Pd₂CoSn (F-43m, No. 216) was studied in rev-vdW-DF2, where its density of states within about 0.2 eV of the Fermi level equals 1.256 states/eV per atom, its mean Fermi velocity equals 2.658 10⁵ m/s, its spin polarisation near the Fermi level equals -63.49 % and its largest spin moment on one atom equals 1.225 μB.